Formula, System, Method, Remark, Result
pristine W(110) after an uptake of 7.1 F atoms nm⁻², "recoil ejection of W from the surface, surface-normal outward recoil, Er = 11.98 eV, W with 10 W-W / 2 W-F bonds to the surface, 1.55 Å below the topmost atom, lateral cell 0.85 nm², 0 K, one trajectory", r²SCAN molecular dynamics, -, angle of its flight from the normal (as the WF comes clear) 39 degrees; kinetic energy of its lateral motion (as the WF comes clear) 0.26 eV; kinetic energy of its rotation and vibration (as the WF comes clear) 0.13 eV; kinetic energy of the slab (as the WF comes clear) 1.25 eV; largest displacement in the slab (as the WF comes clear) 0.54 Å
"rearranged form of amorphous Al2O3 with F, then modified (O replaced by 2 F: 5.4 per nm²)", "recoil ejection of AlF from the surface, single trajectory, E_recoil = 13.33 eV, AlF with its bridging ligands kicked collectively along the outward normal, 1 Al–O + 3 Al–F + 1 F–Al bonds to the surface, Al depth 2.14 Å below the top atom, cell area 1.11 nm², 0 K", r²SCAN molecular dynamics, a learned potential made the glass, angle of its flight from the normal (as the AlF3 comes clear) 52 degrees; kinetic energy of its lateral motion (as the AlF3 comes clear) 0.89 eV; kinetic energy of its rotation and vibration (as the AlF3 comes clear) 1.68 eV; kinetic energy of the slab (as the AlF3 comes clear) 3.00 eV; largest displacement in the slab (as the AlF3 comes clear) 2.12 Å